DFT results

ZrHf2TiO8 (P-1) by DFT-PBE → mean separation ⟨d⟩ between hafnium and its 6 closest neighbors 2.091 Å
HfZr2TiTe8 (P2/m) by PBE+D3(BJ) → mean separation ⟨d⟩ between hafnium and its 6 closest neighbors 2.863 Å, mean separation ⟨d⟩ between zirconium and its 6 closest neighbors 2.867 Å